Calculated properties

Calculations on La2(SO4)(SeO3)2 (space group No. 15) with r²SCAN yield a mass density of 4.81 g/cc, a formation energy with respect to competing phases of 16 meV/atom and a cohesive energy of 5.11 eV/atom.

With r²SCAN, we obtain for Ta2Zn3Al14Ge (space group No. 166) a mass density of 5.29 g/cc, a formation energy with respect to competing phases of 134 meV/atom, a cohesive energy of 3.74 eV/atom and a N(E_F) of 0.42 per eV per atom.